First-principles data

| compound | case | functional | N 2p component of the MO emptied upon vertical ionization [%] | H 1s component of the MO emptied upon vertical ionization [%] | RMS radius of the orbital vacated by vertical ionization [Å] |
|---|---|---|---|---|---|
| gaseous AlCl2(NSi2H6) | name: dichloro(disilylamido)aluminium | ωB97M-V//ωB97X-D3(BJ) | 63 | 28 | 1.9 |